Computed values

Crystal & Functional & Remark & Result \\
\hline
lone aluminum adatom at an A step on Al(111) whose edge has magnesium in every second site & transition-state theory on RPBE with r²SCAN+rVV10's prefactor & the same calculation in r2SCAN+rVV10 missed its lab check on barriers; the adatom is metastable, as it's lower once it enters or rearranges the surface; the added element's arrangement is assumed; only a scale, as the barrier is under 3 kT & per-path rate constant for adatom hopping on the terrace at 100 °C 2.2e+11 s⁻¹; per-path rate constant for adatom hopping on the terrace at 250 °C 5e+11 s⁻¹; per-path rate constant for adatom hopping on the terrace at 400 °C 7.9e+11 s⁻¹ \\
single W adatom at a type-A step edge (square microfacet) of Ir(111) & transition-state theory on PBEsol with r²SCAN+rVV10's prefactor & the same calculation in r2SCAN+rVV10 missed its lab check on barriers & per-path rate constant for adatom hopping on the terrace at 25 °C 15 s⁻¹; per-path rate constant for adatom hopping on the terrace at 100 °C 2800 s⁻¹; per-path rate constant for adatom hopping on the terrace at 250 °C 1.1e+06 s⁻¹; per-path rate constant for adatom hopping on the terrace at 400 °C 3e+07 s⁻¹ \\
single Zr adatom at a close-packed step of Ag(100) & transition-state theory on r²SCAN+rVV10 & this method missed its lab check on barriers; the adatom is metastable, as it's lower once it enters or rearranges the surface; functionals disagree on its spin & per-path rate constant for adatom hopping on the terrace at 25 °C 720 s⁻¹; per-path rate constant for adatom hopping on the terrace at 100 °C 61000 s⁻¹; per-path rate constant for adatom hopping on the terrace at 250 °C 9.6e+06 s⁻¹; per-path rate constant for adatom hopping on the terrace at 400 °C 1.6e+08 s⁻¹ \\